| crystal | symmetry | case | functional | cleavage energy [J/m^2] |
|---|---|---|---|---|
| MoS2Se2W | #8 | atomically thin sheet, thickness 1 layer | MACE-MPA-0+D3(BJ) (machine-learned potential) | 0.50 |